Computed values

Ca5Ni3 (I4/mcm) by r²SCAN → elastic shear modulus 17 GPa, Young's modulus 44 GPa
Ga3Co8Fe4Si (Pm-3m, cubic) by r²SCAN → net spin moment 1.3 Bohr magnetons per atom
InZnAsSe (R3m, rhombohedral) by DD-RSH-CAM with spin-orbit coupling → computed excess of the smallest direct bandgap over the fundamental bandgap at the DD-RSH-CAM level 0.00 eV
stannite-type ZnCu2SiTe4 by HSE → computed smallest direct band-gap energy Eg,dir 1.16 eV [measured: band gap = 1.47 eV (tetragonal)]
Sn8Zn7CaAs16 (I-4, tetragonal) by r²SCAN → formation energy per atom -0.3 eV per atom
NbHfC (P4/nmm, tetragonal) by r²SCAN → compression modulus 196 GPa
Sn2MoO6 (P42/mnm) by HSE → net spin moment 0.0 Bohr magnetons per atom
Sc4GeSe3 (Pm-3m), neutral Sc vacancy by r2SCAN+rVV10 → net moment change per monovacancy (ΔM_vac) 0.00 μ_B
CuPt-ordered Ga0.5Al0.5As, (11-20) face by r²SCAN → r2SCAN molecular adsorption energy of H2O -1.32 eV
RhSc3O6 (Ia-3, cubic) by HSE → computed smallest direct band-gap energy Eg,dir 3.13 eV
LaTl3O6 (P21/m, monoclinic) by r²SCAN → mean atomic volume 14 Å³ per atom
Ti6N (P-31m, trigonal) by r2SCAN+rVV10 → elastic shear modulus 79 GPa, Young's modulus 199 GPa